Within PET-OMAD-S (machine-learned potential), tetragonal Ag4PdCa5 (space group P4/mmm, #123) (uniaxial strain ε = -0.5% along [100]) is found to have a mean atomic volume of 23.4 Å^3/atom.